## Tl2ZnBr4 (space group P21/m)
DD-r2SCANH with spin-orbit coupling results
theoretical band gap Eg: 4.67 eV